With DFT (r2SCAN), we obtain for a neutral hafnium vacancy defect (v_Hf) in Hf₃RhCo₂Al₃ [#157] (27-atom cell) a density of electronic states g(E) within roughly 0.4 eV on either side of the Fermi level of 0.656 states/eV per atom.
Calculations on Fe₄Pt₅Ni [#123] with PET-OMat-S (machine-learned potential) yield a lowest optical phonon frequency at Γ (imaginary shown as negative) of 50.66 1/cm.
With hybrid DFT (HSE06), we obtain for TiRuRhIn [#216] a density of electronic states g(E) within roughly 0.4 eV on either side of the Fermi level of 0.130 states/eV per atom.
With hybrid DFT (HSE06), we obtain for the (110) surface of YPdAuIn [F-43m] (7.2 Å film) (remark: doubtful: it includes the strain energy of another functional's geometry) a surface energy σ of 1.00 J/m2.
With DFT (LDA), we obtain for a (100)-oriented surface of Cs₂Tl₃Cl₅ [#12] (6.7 Å film) an ionization potential of 5.45 eV.
With SCAN, we obtain for In substituting for Nb in β-Nb2C [P-31m] (1 in 18) a density of electronic states g(E) within roughly 0.4 eV on either side of the Fermi level of 0.444 states/eV per atom.
With B3LYP, we obtain for a calcium dopant on a tin site (Ca_Sn) in cubic barium tin oxide (1 in 8) (remark: doubtful) a net μ_spin per cell of 0.500 μ_B and a maximum local spin moment of 0.048 μ_B.
Calculations on a (101̄0)-oriented surface of Mg₃Y₃AuCu₂ [#189] (19.2 Å film) with DFT (PBEsol) yield a surface energy σ of 1.28 J/m2.
Calculations on a sodium dopant on a hafnium site (Na_Hf) (site 3 of 3) in Hf₅Ti₂C₇ [#2] (1 in 10) with optB88-vdW yield a density of electronic states g(E) within roughly 0.4 eV on either side of the Fermi level of 0.274 states/eV per atom.
Calculations on NaSmTe₂ [#166] with DFT (PBEsol) yield a density of electronic states g(E) within roughly 0.2 eV on either side of the Fermi level of 2.549 states/eV per atom, a mean carrier speed at the Fermi energy of 0.609 10⁵ m/s, an electron spin polarization in an energy window around EF of 93.34 % and a maximum local spin moment of 5.428 μ_B.
Calculations on Ba₆RuOsN₆O [#146] with r²SCAN+D3(BJ) (remark: doubtful: the cell isn't fully relaxed) yield a formation energy of -1.00 eV atom⁻¹.
Calculations on an iron dopant on a nickel site (Fe_Ni) (site 1 of 3) in CoNi₇ [#187] (1 in 21) with hybrid DFT (HSE06) yield a density of electronic states g(E) within roughly 0.4 eV on either side of the Fermi level of 0.356 states/eV per atom, an electron spin polarization in an energy window around EF of -47.71 %, a net μ_spin per cell of 24.64 μ_B and a maximum local spin moment of 3.388 μ_B.
With DFT (PBEsol), we obtain for a (100)-oriented surface of Ta₂Au [#69] (9.1 Å film) a density of electronic states g(E) within roughly 0.2 eV on either side of the Fermi level of 0.991 states/eV per atom.
Calculations on a neutral barium vacancy defect (v_Ba) in Ba₂SrAg₆ [#162] (27-atom cell, from the pure elements) with DFT (r2SCAN) yield an E_f of 2.79 eV.
Calculations on a (110)-oriented surface of Hf₅Fe₄Ga [#123] (8.8 Å film) with DFT (PBEsol) yield a workfunction of 4.37 eV.
Calculations on ZrIrAs [#187] with DFT (r2SCAN) yield a volume of 16.7 Å³ per atom.
With DFT (r2SCAN), we obtain for a neutral Al-on-Cu antisite (site 2 of 2) in Ag3Cu2Al [P3m1] (24-atom cell, from the pure elements) (remark: doubtful) an E_f of -0.74 eV.
With DFT (PBEsol), we obtain for Mg2La3In4 [C2/m] a formation energy of -0.47 eV atom⁻¹.
Calculations on Hf4Pd2Ag3Au3 [I4mm] with DFT (r2SCAN) yield a formation energy of -0.51 eV atom⁻¹.
With hybrid DFT (HSE06), we obtain for a (112̄0)-oriented surface of Cd₄ZnSeTe₄ [#160] (4.5 Å film) a calculated minimum direct energy gap of 2.779 eV.
Calculations on the (010) surface of KCN [Cc] (6.5 Å film) with DFT (LDA) yield an electron affinity (EA) of 1.06 eV.
Calculations on InTeS2 [R-3m] with HSEsol yield a density of electronic states g(E) within roughly 0.2 eV on either side of the Fermi level of 0.297 states/eV per atom and a mean carrier speed at the Fermi energy of 6.154 10⁵ m/s.
Calculations on a titanium dopant on a hafnium site (Ti_Hf) (site 3 of 3) in Hf₅In [#123] (1 in 20) with DFT (r2SCAN) yield a density of electronic states g(E) within roughly 0.4 eV on either side of the Fermi level of 0.997 states/eV per atom.
With hybrid DFT (HSE06), we obtain for Li₂CuAsS₄ [#121] a calculated maximum gap around the Fermi energy of 2.222 eV and a calculated energy gap between occupied and unoccupied states of 2.222 eV.